## SrPbTiSnO6 (space group #25)
DFT (LDA) results
lowest zone-centre optic mode frequency (negative when imaginary): -70.09 cm^-1